DFT results

[PBEsol] Mg4GeSn [R-3m]: c44 = 34.75 GPa, VRH Poisson's ratio = 0.228, polycrystalline longitudinal sound velocity = 5.151 km/s, aggregate shear-wave velocity V_S = 3.057 km/s, Θ_D (elastic) = 352.1 K
[r2SCAN] Ag1 Au1 Sb1 [P4/nmm]: density of states within about 0.4 eV of the Fermi energy = 0.296 states/eV per atom, maximum phonon frequency at Γ (simulation cell) = 154.5 cm-1
[HSE06] S3 Se2 Te1 Zn6 [P3m1], ε_biax = -0.75% in the (0001) plane: calculated energy gap = 1.2 eV
[r2SCAN+rVV10] PbNb2O6 [C2/m], +3% biaxial strain in the (001) plane, other dimensions held: calculated E_g (direct) = 3.200 eV
[PBEsol] I4 Li2 Mg1 [C2/m]: static ε_r = 7
[BEEF-vdW] F6 La1 Sc1 [Fm3̄m]: heat of formation = -4.2 eV per atom
[HLE17] K2 Sb1 Sc1 Te4 [P2/m]: electron effective mass m* = 0.35 m_e
[MACE-MPA-0 (machine-learned potential)] Cu2 In1 Ni1 Sn8 [I4/mmm]: volume per atom = 25 Å³/atom
[r2SCAN] Bi1 Cl6 Cs1 Cu2 [R3̄], uniaxially strained by -1% along [0001] (remark: without LO-TO splitting): highest phonon wavenumber at q = 0 (without LO–TO splitting) = 272 cm-1
[HSE06] Ge1 O1 Sr3 [Imma]: D_calc = 4.533 g/cm3, nearest-neighbor distance averaged over all atoms = 2.675 Å, a-axis lattice constant = 7.124 Å, unit-cell edge length b = 10.10 Å, c = 7.159 Å, avg. distance from Ge to its 12 NNs = 3.579 Å
[PBEsol] Be1 Hg1 S2 [R3m] (remark: doubtful): static ε_r = 14
[PBEsol] Hg4LaCd [P4/mmm], on the lattice of Mg4LaCd: lowest Γ-point phonon frequency excluding acoustic modes (imaginary reported as negative) = 30.84 cm-1
[HSE06] WMoIrCo [Pmmm], +2.4% biaxial strain in the (001) plane: density of states within about 0.2 eV of the Fermi energy = 0.375 states/eV per atom, average electron speed at the Fermi level = 7.905 10⁵ m/s, elastic strain energy = 27.44 meV/atom, ⟨σ_∥⟩ (tension positive) = 13.53 GPa
[vdW-DF2] Au1 H2 Li1 [R3̄m]: bulk modulus = 29 GPa
[r2SCAN] C3 Nb1 Ru1 W1 [Cm]: D_calc = 10.90 g/cm3, nearest-neighbor distance averaged over all atoms = 2.168 Å, a-axis lattice constant = 7.579 Å, unit-cell edge length b = 2.927 Å, c = 5.831 Å, β (conventional cell) = 103.0 °
[r2SCAN+D3(BJ)] S1 Se2 Te1 Ti2 [P3m1] (remark: without LO-TO splitting): highest phonon wavenumber at q = 0 (without LO–TO splitting) = 349 cm-1
[r2SCAN] SrMgZnSi2 [I-4m2]: D_calc = 3.754 g/cm3, nearest-neighbor distance averaged over all atoms = 2.689 Å, a-axis lattice constant = 4.387 Å, c = 10.73 Å, average of the 4 shortest interatomic distances from the Mg site = 2.644 Å
[HSE06] MgCuF4 [P21/c]: a-axis lattice constant = 5.460 Å, unit-cell edge length b = 4.638 Å, c = 5.725 Å, D_calc = 4.016 g/cm3, nearest-neighbor distance averaged over all atoms = 1.931 Å, β (conventional cell) = 110.8 °
[B1WC] Ba1 Ca1 H1 Sb1 [P6̄m2]: volume per atom = 27 Å³/atom
[AM05] C4 Hf1 Si2 Ti1 [P3m1]: hole effective mass m_h* harmonically averaged over directions = 1.840 m_e
[PBE0+SOC] Bi1 F6 Ga1 [R3̄], ε_biax = -0.5% in the (112̄0) plane: lowest Γ-point phonon frequency excluding acoustic modes (imaginary reported as negative) = 80.10 cm-1
[r2SCAN] Al1 O6 Sb2 Sc1 [R3m]: maximum phonon frequency at Γ (simulation cell) = 760.3 cm-1, ΔH_mix relative to SbAlO₃ (R3m) and SbScO₃ (R3m) = 13.10 meV/atom
[LDA] RbCdClBr2 [P21/m], -1.5% biaxial strain in the (001) plane: volume per atom = 29 Å³/atom
[WC] Ag1 Au1 F6 [R3̄] (remark: doubtful: it relaxed to a cell whose proportions differ from the given one's by over 8%): electron effective mass m* = 0.95 m_e